Co in an interstitial position in m-HfO2 (total magnetic moment 2 μB for q = +1 and 1 μB for q = 0, metastable configuration at q = 0) was studied in DD-r2SCAN + one-dimensional multiphonon theory with HSE06 coupling (remark: a lower electronic state was found; the carrier changes its orbital on the way; from an extrapolated curve; near or past the s-wave limit, so it only shows fast capture; such values missed their lab check badly, and real capture can be far faster), where its direct multiphonon electron capture cross-section at room temperature, charge state +1 equals 3.3e-13 cm².